Calculations on CoCp2 adsorbed on amorphous SiO2 with 4.1 OH per nm² (coverage 0.69 per nm², intact) with RPBE-D3//r2SCAN+rVV10 (remark: the same calculation in r2SCAN+rVV10 missed its lab check; one small patch, and a learned potential made the glass; the surface is metastable, as it has a lower form) yield an adsorption energy (negative if bound) of -0.88 eV. Calculations on the transition state of the gas-phase silylation Cu(dmap)2 + SiH4 → Cu(SiH3)(dmap) + Hdmap (doublet path; Hdmap: 1-dimethylamino-2-propanol, dmap: 1-dimethylamino-2-propoxide) with ωB97X-D3(BJ) yield a magnitude of the imaginary vibrational frequency of 581 cm⁻¹, a Hirshfeld group charge Q of the atoms originating from the first reactant of 0.37 e and a spin density summed over the first reactant's atoms of 1.00. With optB88-vdW//r2SCAN+rVV10, we obtain for tetrakis(dimethylamido)molybdenum adsorbed on a full inhibitor layer of aniline (bound by aniline → C6H6N* + ½ H2; 2.0 per nm²) on clean (110) surface of tungsten (1.48 nm² cell) (remark: not checked against measurements) an E_ads of the molecule (negative = bound) of -1.07 eV. With r²SCAN, we obtain for a titanium dopant on a hafnium site in monoclinic hafnia (P2_1/c, No. 14) (net spin 1 μB at charge -1 and 2 μB at charge -2) (remark: from an extrapolated curve; such barriers missed their lab check, and real ones can be far lower) a Marcus barrier for electron capture in charge state -1 of 0.10 eV.